Computed values

LaH2Cl [R-3m, no. 166] by rVV10 -> calculated direct band gap 2.872 eV
Heusler Co2MnGa by PBEsol+DMFT -> maximum PM-phase persistent d-shell moment 3.292 Bohr magnetons, maximum instantaneous local moment of a d shell 3.505 Bohr magnetons
Ti5Ge [Cmmm, no. 65] by TM -> density of states N(E) averaged over approximately EF ± 0.2 eV 1.041 states/eV per atom
Na3B20 [Cmmm, no. 65], point defect Va_B⁰ (site 4 of 6), 46-atom cell by DFT-r2SCAN -> average outward relaxation of the first-neighbor shell around the defect 0.036 Å, greatest distance moved by any host atom 0.221 Å
Ta2W2MoN5 [P-6m2, no. 187], point defect Va_N⁰ (next to 3 Mo and 3 W), 40-atom cell, from the pure elements by OFR2 -> formation enthalpy 0.5 eV
Ba2Pt5Ga4 [Fmmm, no. 69], point defect Si_Ga, 1 in 12 by GAM -> density of states N(E) averaged over approximately EF ± 0.4 eV 0.420 states/eV per atom
TaCo2Ni, slab model of the (0001) surface, about 12 Å thick (on the ordered crystal's own axes), with Ru for the outermost Co by DFT-PBEsol -> density of states N(E) averaged over approximately EF ± 0.2 eV 1.108 states/eV per atom
CaCo2P2 [P3221, no. 154], point defect Ru_Co (site 2 of 2), 1 in 12 by DFT-r2SCAN -> substitution energy E_sub 0.1 eV
Sr2Pd [I4/mmm, no. 139], point defect Au_Pd, 1 in 9 by DFT-HSE06 (remark: doubtful: it includes the strain energy of another functional's geometry) -> substitution energy E_sub 0.0 eV
NiCu3Al3 [R3m], (11-20) surface, 4.0 Å film by DFT (LDA) (remark: doubtful: it includes the strain energy of another functional's geometry) -> γ_surf 1.8 J/m^2
Sc4NS [C2/m, no. 12], (010) facet, 10.0 Å film by DFT-PBEsol -> calculated Eg 0.0 eV
Ag5Pb2O6 [P-31m, no. 162], point defect Fe_Ag (3-fold site), 1 in 10 by DFT-r2SCAN -> density of states N(E) averaged over approximately EF ± 0.4 eV 0.084 states/eV per atom, spin polarisation near the Fermi level -13.48 %, total spin moment per cell 4.043 Bohr magnetons, largest single-site spin moment (m_max) 3.389 Bohr magnetons